Computed values

Calculations on La₂Zn₃Ge (space group Fmmm) with DFT-r2SCAN yield an electron occupation of the 5d subshell per lanthanum atom of 2.5, a centroid of the occupied La 5d PDOS (EF = 0) of -1.92 eV, an electron occupation of the 4f subshell per lanthanum atom of 0.2, a centroid of the occupied La 4f PDOS (EF = 0) of -1.43 eV, an electron occupation of the 3d subshell per zinc atom of 9.9 and a centroid of the occupied Zn 3d PDOS (EF = 0) of -7.38 eV.
With DFT-r2SCAN, we obtain for SrAgZn (space group Imm2) a mean Bader basin volume V_Bader of Sr of 20.5 Å³, a mean Bader basin volume V_Bader of Ag of 29.4 Å³ and a mean Bader basin volume V_Bader of Zn of 24.0 Å³.
With DFT-r2SCAN, we obtain for PtCrTiO6 (space group P42nm) an elastic stiffness constant C11 of 298 GPa, an elastic stiffness constant C12 of 229 GPa, an elastic stiffness constant C13 of 188 GPa, an elastic stiffness constant C33 of 447 GPa, an elastic stiffness constant C44 of 104 GPa and an elastic stiffness constant C66 of 237 GPa.
Calculations on Y₄ScSe₄ (space group I4/m) with DFT-HSE06 yield a calculated energy band gap of 0.00 eV.
Calculations on Np-237 Mossbauer data on Sr₂NpO₂N₂ (space group I4/mmm) with DFT-r2SCAN yield a Np isomer shift relative to NpAl₂ of -58 mm/s.
With DFT-r2SCAN, we obtain for Tl₃(B₁₂H₁₂)Cl (space group R-3m) a Vzz at the Tl nucleus of -6.51 ×10²¹ V/m², a Tl quadrupolar asymmetry parameter ηQ of 0.16, a Vzz at the Cl nucleus of -0.59 ×10²¹ V/m², a Cl quadrupolar asymmetry parameter ηQ of 0.00, a magnitude of the Cl quadrupole coupling constant of 1.17 MHz and a highest Cl NQR frequency of 0.587 MHz.
Calculations on PdPtGa4 (space group P4/mmm) with DFT-r2SCAN yield a ρλ along the worst axis of 9.01 ×10⁻¹⁶ Ω m².
With r2SCAN+rVV10, we obtain for Pu₃I₇Br (space group P3m1) a magnetization M of 0.00 Bohr magnetons per atom.